Computed values

Task: estimate the r2SCAN on HSE06 geometries result for a F$_{O}$-Fe$_{Ga}$ pair in beta-gallium oxide in C2/m, #12 (charge 0, spin 2, on the O site with 3 Ga at a mean 1.91 Å and the Ga site with 6 O at a mean 2.00 Å, about C1 symmetry, nucleus: Ga with 4 O at 1.81 to 1.86 Å, 3.37 Å from the atom with the most spin) (remark: the isotropic part lacks core polarization; in a test radical the isotropic part was over 25% off the all-electron value).
Answer: gallium-69 contact hyperfine constant 13.2 MHz and ⁶⁹Ga anisotropic hyperfine parameter b (A∥ = a + 2b) 0.73 MHz